## HfS$_3$ (001) deposited on SnS (100)
r2SCAN+rVV10 results
interface separation energy: 0.309 J m-2
shortest interfacial contact distance: 3.43 angstrom
interface dipole (ID): 0.142 eV